At the HSE06 level, P on Si's site with added H near the interface of HfO2/SiO2 on Si0.75Ge0.25(001) strained to Si (7.3 Å into the Si0.75Ge0.25 from interface 1, the upper (001) face of Si0.75Ge0.25 against SiO2) (remark: one site in one model; the passivant doesn't stay bonded at the defect; its depth differs with its charge; not checked against measurements) shows a binding energy of H (positive for bound) referenced to the H interstitial 6.6 Å deep in Si0.75Ge0.25, EF at midgap of Si0.75Ge0.25 of 0.40 eV and a hydrogen binding energy (> 0 if bound) relative to the interstitial 6.6 Å within Si0.75Ge0.25, EF at the CBM of Si0.75Ge0.25 of 0.49 eV.